DFT results

Al4Pt2MoTi (Pmm2)
functional: LAK
N(E) within ~0.4 eV of EF: 0.596 states/eV per atom